First-principles data

Formula  Case  Functional  Remark  Result
bare Ru(0001)  reaction MoCl5 → MoCl5* (between the inhibitors) at a full inhibitor layer of acetylacetone (enol) (bound by Hacac → C5H7O2* + ½ H2; 2.5 per nm²), 1.57 nm² cell, gas at 10 Pa  transition-state theory on r2SCAN+rVV10  not checked against measurements; from a constrained structure, not a true saddle; the adsorbed precursor is ionized, so this holds only at about one per cell; the inhibitors move aside, over an unknown barrier; the top may be a constrained point on the way into the layer; with estimated vibrations  log10 of the prefactor of the reaction from the adsorbed state in s⁻¹ at 400 °C 12.4; log10 k$_{fwd}$ (k$_{fwd}$ in s⁻¹, adsorbed reactant) at 400 °C 7.9
AlN(0001) slab in which three of every four top aluminum atoms carry NH$_2$ and the fourth carries NH$_3$  reaction N-H* + Ru(C6H6)(chd) → N-Ru(C6H6)(chd·H)* (Ru(C6H6)(chd) = (benzene)(1,3-cyclohexadiene)ruthenium), 1.00 nm² supercell, gas pressure 10 Pa  transition-state theory on r2SCAN+rVV10  this method missed its lab check on sticking probabilities; a lower path may exist; the polar slab has an unscreened field  log10 of the prefactor of the reaction from the adsorbed state in s⁻¹ at 250 °C 11.7; log10 k$_{fwd}$ (k$_{fwd}$ in s⁻¹, adsorbed reactant) at 250 °C -10.0
bare Cu(111)  reaction HfCl4 → HfCl3* + Cl* at a full inhibitor layer of butylphosphonic acid (bound by BuPO3H2 → PC4H10O3* + ½ H2; 5.4 per nm²), 1.48 nm² cell, gas at 10 Pa  transition-state theory on r2SCAN+rVV10  not checked against measurements; from a constrained structure, not a true saddle; the inhibitors move aside, over an unknown barrier; the top may be a constrained point on the way into the layer; with estimated vibrations  log10 of the prefactor of the reaction from the adsorbed state in s⁻¹ at 250 °C 13.1; log10 k$_{fwd}$ (k$_{fwd}$ in s⁻¹, adsorbed reactant) at 250 °C -14.3
a-HfO$_2$ slab with 6.7 surface OH per nm²  reaction O-[C3H9Si]* + MoO2Cl2 → O-MoOCl2(O[C3H9Si])* at a full inhibitor layer of (dimethylamino)trimethylsilane (bound by SiMe3(NMe2) + H* → SiC3H9* + C2H7N; 2.5 per nm²), 1.19 nm² supercell, gas pressure 10 Pa  transition-state theory on r2SCAN+rVV10  not checked against measurements; an unconfirmed saddle; one patch of a glass that a learned potential made; with estimated vibrations  log10 of the prefactor of the reaction from the adsorbed state in s⁻¹ at 400 °C 13.2; log10 k$_{fwd}$ (k$_{fwd}$ in s⁻¹, adsorbed reactant) at 400 °C 1.9
bare TiN(100)  reaction [C6H4N3]* + Ru(tmm)(CO)3 → [C6H4N3]Ru(tmm)(CO)2* + CO (Ru(tmm)(CO)3 = tricarbonyl(trimethylenemethane)ruthenium) at a full inhibitor layer of benzotriazole (bound by benzotriazole → C6H4N3* + ½ H2; 5.0 per nm²), 1.78 nm² cell, gas at 10 Pa  transition-state theory on r2SCAN+rVV10  not checked against measurements; from a constrained structure, not a true saddle; other bonds change too; with estimated vibrations  log10 of the prefactor of the reaction from the adsorbed state in s⁻¹ at 250 °C 11.3; log10 k$_{fwd}$ (k$_{fwd}$ in s⁻¹, adsorbed reactant) at 250 °C -46.9
SiO$_2$ (amorphous, dried, strained exposed Si, 1.4 free OH/nm²)  reaction [C6H5N]H* + MoO2Cl2 → [C6H5N]MoO2Cl* + HCl at a full inhibitor layer of aniline (bound by aniline → C6H6N* + H*; 1.4 per nm²), less one molecule per cell,, 1.45 nm² supercell, gas pressure 10 Pa  transition-state theory on r2SCAN+rVV10  not checked against measurements; one patch of a glass that a learned potential made; the slab has a lower form; with estimated vibrations  log10 of the prefactor of the reaction from the adsorbed state in s⁻¹ at 400 °C 13.2; log10 k$_{fwd}$ (k$_{fwd}$ in s⁻¹, adsorbed reactant) at 400 °C 3.0
a-Si$_3$N$_4$ surface bearing 4.3 NH$_2$ groups and 4.3 NH groups per nm²  reaction [C2H3O2]* + Ru(dmpd)2 → dmpd* + [C2H3O2]Ru(dmpd) (Ru(dmpd)2 = bis(2,4-dimethylpentadienyl)ruthenium) at a full inhibitor layer of acetic acid (bound by AcOH + NH2* → C2H3O2* + NH3; 4.3 per nm²), 1.16 nm² supercell, gas pressure 10 Pa  transition-state theory on r2SCAN+rVV10  not checked against measurements; from a constrained structure, not a true saddle; its edge-sharing tetrahedra may be unusually reactive; one patch of a glass that a learned potential made; the slab has a lower form; with estimated vibrations  log10 of the prefactor of the reaction from the adsorbed state in s⁻¹ at 250 °C 12.9; log10 k$_{fwd}$ (k$_{fwd}$ in s⁻¹, adsorbed reactant) at 250 °C -40.9
Mo(110), with half a layer of O in threefold hollows (2×1)  reaction BuSH → SBu* + H* (by S-H scission, with the H going to the surface's O; BuSH = butanethiol), 1.12 nm² cell, gas at 10 Pa  transition-state theory on r2SCAN+rVV10  this method missed its lab check on sticking probabilities  log10 of the prefactor of the reaction from the adsorbed state in s⁻¹ at 250 °C 13.0; log10 k$_{fwd}$ (k$_{fwd}$ in s⁻¹, adsorbed reactant) at 250 °C 11.0
bare W(110)  reaction SiH2(NEt2)2 → SiH(NEt2)2* + H* (SiH2(NEt2)2 = bis(diethylamino)silane) at a full inhibitor layer of (dimethylamino)trimethylsilane (bound by SiMe3(NMe2) → SiC5H14N* + ½ H2; 2.0 per nm²), 1.48 nm² cell, gas at 10 Pa  transition-state theory on r2SCAN+rVV10  not checked against measurements; from a constrained structure, not a true saddle; the inhibitors move aside, over an unknown barrier; the top may be a constrained point on the way into the layer; with estimated vibrations  log10 of the prefactor of the reaction from the adsorbed state in s⁻¹ at 250 °C 12.1; log10 k$_{fwd}$ (k$_{fwd}$ in s⁻¹, adsorbed reactant) at 250 °C 6.0
Co(0001) (clean surface)  reaction Mo(MeCp)(CO)2(NO) → C8H6MoNO3* + H* (by C-H scission; Mo(MeCp)(CO)2(NO) = dicarbonyl(methylcyclopentadienyl)(nitrosyl)molybdenum), 0.84 nm² supercell, gas pressure 10 Pa  transition-state theory on r2SCAN+rVV10  this method missed its lab check on sticking probabilities; other bonds change too; with estimated vibrations  log10 of the prefactor of the reaction from the adsorbed state in s⁻¹ at 250 °C 13.2; log10 k$_{fwd}$ (k$_{fwd}$ in s⁻¹, adsorbed reactant) at 250 °C 1.0
hydroxylated monoclinic ZrO$_2$($\bar{1}$11) facet bearing 4.5 bridging OH groups per square nanometer  reaction Hf(OtBu)4 → Hf(OtBu)3* + OtBu* (Hf(OtBu)4 = tetrakis(tert-butoxo)hafnium), 1.33 nm² supercell, gas pressure 10 Pa  transition-state theory on r2SCAN+rVV10  this method missed its lab check on sticking probabilities; a lower path may exist; crowded by its periodic images; includes a rearrangement of the surface; the saddle may be that of another motion; with estimated vibrations  log10 of the prefactor of the reaction from the adsorbed state in s⁻¹ at 250 °C 13.5; log10 k$_{fwd}$ (k$_{fwd}$ in s⁻¹, adsorbed reactant) at 250 °C 3.7
a-Al$_2$O$_3$ slab with 7.2 surface OH per nm²  reaction O-H* + AlMe2(OiPr) → O-AlMe2* + iPrOH (AlMe2(OiPr) = isopropoxodimethylaluminium) at a full inhibitor layer of aniline (bound by aniline + OH* → C6H6N* + H2O; 4.5 per nm²), less one molecule per cell,, 1.11 nm² supercell, gas pressure 10 Pa  transition-state theory on r2SCAN+rVV10  not checked against measurements; an unconfirmed saddle; one patch of a glass that a learned potential made; the slab has a lower form; with estimated vibrations  log10 of the prefactor of the reaction from the adsorbed state in s⁻¹ at 250 °C 13.1; log10 k$_{fwd}$ (k$_{fwd}$ in s⁻¹, adsorbed reactant) at 250 °C 5.5